DFT results

monoclinic O<sub>2</sub>Zr, Ge<sub>Zr</sub>-Si<sub>Zr</sub> complex, charge -1, spin 1/2, about C1 symmetry, nucleus: O with 3 Zr at 2.12 to 2.19 Å, 2.57 Å from the atom with the most spin
functional: r²SCAN on HSE06 geometries
remark: this charge is never the stable one
quadrupolar coupling constant χ of oxygen-17: -0.62 MHz
spin density integrated over the atom's Voronoi cell: 0.096 electrons

α-Al<sub>2</sub>O<sub>3</sub> (space group R-3c, #167), Si<sub>Al</sub>-H<sub>i</sub> complex, total magnetization (μB): 1 for q = -1, 0 for q = -2, metastable minimum for q = -2
functional: HISS
remark: such values missed their lab check
spectral width of the emission at T = 0 K (h⁺ capture, initial q = -2): 0.85 eV

amorphous In-Ga oxide (In:Ga = 3:1), In atom (bonded to 5 O; to 6 O without the defect; 2.57 Å from the defect) at an O vacancy holding one H (charge +1; as H on metal; the missing O was bonded to 4 In; nearest metals In at 2.0 Å, In at 2.2 Å, In at 2.4 Å, In at 2.6 Å and In at 3.3 Å)
functional: r2SCAN
remark: such values missed their lab check, which had only other elements; a learned potential made the glass
indium-115 quadrupolar coupling C_Q: -163 MHz
quadrupolar asymmetry parameter η<sub>Q</sub>: 0.77

ordered Hf<sub>0.5</sub>Zr<sub>0.5</sub>O<sub>2</sub> (space group Pc, #7), Ta<sub>Hf</sub>, polar orthorhombic phase, Hf and Zr in alternate (001) planes, charge 0, spin 1/2, about C1 symmetry, nucleus: Zr with 7 O at 2.04 to 2.26 Å, 3.46 Å from the atom with the most spin
functional: HSE06
spin density integrated over the atom's Voronoi cell: 0.007 electrons
s-projected spin magnetization within the atom's PAW sphere: 0.002 electrons
integrated d spin density inside the atomic PAW sphere: 0.006 electrons

the gas-phase protolysis RuOF4 + CH3CH(CH3)OH → RuO(CH3CH(CH3)O)F3 + HF
functional: transition-state theory with Eckart tunneling on PBE0-D3(BJ)//ωB97X-D3(BJ)
remark: the same calculation in ωB97M-V missed its lab check on rates; overstated, as the saddle lies below the reactants
log10 k at 100 °C (high-pressure limit, k in cm³ molecule⁻¹ s⁻¹): -13.6
log10 k at 200 °C (high-pressure limit, k in cm³ molecule⁻¹ s⁻¹): -14.0
log10 k at 300 °C (high-pressure limit, k in cm³ molecule⁻¹ s⁻¹): -14.2
log10 k at 400 °C (high-pressure limit, k in cm³ molecule⁻¹ s⁻¹): -14.3

AlN, Mn<sub>Al</sub>, total spin moment of 2 μB in the +2 charge state and 3 μB in the +1 charge state
functional: DD-r²SCAN
remark: such values missed their lab check
lattice relaxation energy in charge state +2, starting from the relaxed structure of charge state +1: 0.75 eV
Huang–Rhys factor on the q = +2 potential energy surface, starting from the q = +1 structure: 10
ħω_eff, charge state q = +2, along the +2/+1 configuration coordinate: 66 meV
lattice relaxation energy in charge state +1, starting from the relaxed structure of charge state +2: 0.91 eV
Huang–Rhys factor on the q = +1 potential energy surface, starting from the q = +2 structure: 12
ħω_eff, charge state q = +1, along the +2/+1 configuration coordinate: 67 meV

fluorinated bixbyite In<sub>2</sub>O<sub>3</sub>(111) bearing 3.4 F per nm² in bridging sites, recoil ejection of InF from the surface, E<sub>kick</sub> = 12.94 eV away from the surface along its normal, on InF as a whole incl. bridging ligands, single run, 3 In-O, 2 In-F and 2 F-In anchoring bonds, In 1.50 Å below the topmost atom, 1.78 nm² cell, 0 K, fragment tracked as kicked atoms with attached ligands, dissociated ones removed
functional: r²SCAN molecular dynamics
fragment magnetic moment from atomic-sphere integration, t = 13.62 fs: 0.00 μB
fragment magnetic moment from atomic-sphere integration, t = 25.08 fs: 0.00 μB
fragment magnetic moment from atomic-sphere integration, t = 40.47 fs: 0.00 μB
fragment magnetic moment from atomic-sphere integration, t = 57.73 fs: 0.00 μB
fragment magnetic moment from atomic-sphere integration, t = 80.47 fs: 0.00 μB
fragment magnetic moment from atomic-sphere integration, t = 107.47 fs: 0.00 μB

bare Ir(111), C atom (in CH2O; bonded to 2 H and O, and to Ir of the surface) of the adsorbed product of the step OMe* → H2C=O* + H* (earlier: OMe is adsorbed alone), coverage 0.98 per nm²
functional: PBEsol ΔSCF on r²SCAN+rVV10 geometries
remark: the product may have lower forms
C 1s core-level binding energy relative to E<sub>F</sub> (calibrated against one experimental peak): 284.46 eV